Computed values

Sc8CoIr in P-1; LDA (remark: doubtful: it includes the strain energy of another functional's geometry); ΔE_mix vs. I4/m Sc4Co and I4/m Sc4Ir: 0.454 meV/atom